HSE predicts that B on In's site next to interstitial H in zinc-blende InP [F-43m] (charge 0, spin 1/2, about C3v symmetry, nucleus: H with 1 B at 1.27 Å, part of the defect, 1.94 Å from the atom with the most spin) (remark: this charge is never the stable one) has a ¹H HFC Axx (principal value of smallest magnitude) of 30.0 MHz, a ¹H hyperfine parameter A2 (principal values ordered by magnitude) of 30.0 MHz and a largest-magnitude principal value of the ¹H hyperfine tensor of 102 MHz.